formula	symmetry	case	experimental value	functional	remark	surface energy γ [J/m^2]
GeSiO4(100) surface	Pmn2_1	4.2 Å film	-	DFT (PBEsol)	-	2.3
rutile germanium dioxide(101) surface	-	4.8 Å film	-	DFT (r2SCAN)	-	1.2
PbSnSTe(11-20) surface	R3m	8.6 Å film	-	DFT (r2SCAN)	doubtful: it includes the strain energy of another functional's geometry	0.2
beta-silicon nitride(0001) surface	-	7.3 Å film	Si3N4 (phase not stated): mean surface energy = 1.8 J/m² (clean powder surface)	CHGNet 0.3.0+D3(BJ) (machine-learned potential)	-	2.7
niobium (Nb)	-	(111)-oriented surface, 8.6 Å film	Nb (Im-3m): mean surface energy = 2.21 J/m² (at melting point, in vacuum, zero creep)	ADP (force field)	-	2.0
NiAgAl2(010) surface	C2/m	5.7 Å film	-	PET-OMat-S (machine-learned potential)	-	1.2
PdNiGaAs(010) surface	Pmn2_1	11.3 Å film	-	DFT (PBEsol)	-	1.5
Nb3CN2(010) surface	Immm	8.8 Å film	-	PET-OMat-S (machine-learned potential)	-	1.1
corundum-type titanium(III) oxide(0001) surface	R-3c	7.0 Å film	-	DFT-LDA	doubtful: it includes the strain energy of another functional's geometry	2.0
orthorhombic calcium chloride(010) surface	Pnnm	16.2 Å film	-	DFT (PBE)	-	0.2
Ta2V(001) surface	Fmmm	19.9 Å film	-	MACE-MPA-0 (machine-learned potential)	-	2.3
MgZnO2	R-3m	(11-20) surface, 9.0 Å film	-	PBEsol+U	doubtful: it includes the strain energy of another functional's geometry	2.0
β-LiPb(110) surface	Pm-3m	5.0 Å film	-	DFT (PBEsol)	-	0.5
Nb5Sb4	I4/m	(001) surface, 3.6 Å film	-	DFT (PBE)	-	1.4
rocksalt indium nitride(001) surface	Fm-3m	9.4 Å film	-	DFT (PBEsol)	doubtful: it includes the strain energy of another functional's geometry	1.0
TaMo2(100) surface	Fmmm	6.3 Å film	-	DFT (r2SCAN)	-	3.5